Q: What does ωB97M-V//ωB97X-D3(BJ) give for gaseous PtHF5 (remark: a species has a lower, rearranged form)?
A: The 2S+1 (ground state) is 3.